DFT results

## Heusler Ni$_{2}$TiAl
r²SCAN results
bare conduction-electron plasma energy E$_{p}$: 4.35 eV
lowest-energy plasmon: 16.42 eV
solar absorptance of an opaque sample: 48 %
T$_{vis}$ of a 10 nm film: 23 %
mean imaginary part of the interband dielectric function from 800 to 2500 nm: 25

## Ca$_{2}$MnTaO$_{6}$ (P2$_{1}$/c, monoclinic)
HSE06 results
theoretical minimum direct band gap: 2.45 eV
theoretical fundamental gap including spin–orbit effects: 1.90 eV

## Fe$_{2}$Rh$_{5}$Ir$_{2}$ (P$\bar{1}$, triclinic)
r²SCAN results
cell volume per atom: 13.6 Å³ per atom

## Ce$_{2}$Zn$_{6}$Ge$_{3}$ (P$\bar{6}$2m, hexagonal)
r²SCAN results
DOS(E$_{F}$): 0.16 per eV per atom